Compound, System, Method, Remark, Energy relative to AbC AccA stacking [meV per unit cell], d_int (distance between the layers' facing atomic planes) [Å], Potential step ΔV (upper minus lower vacuum) [mV]
bilayer of GaSe-type GaInS2 (S-Ga-In-S from the bottom) on HfSe2 midway between AbC AccA and AbC BaaB stacking, "stacking sequence read from the bottom up, capital letters denote anions, lattice-matched by strain", LDA, not checked against measurements, 22.99, 3.077, -352.5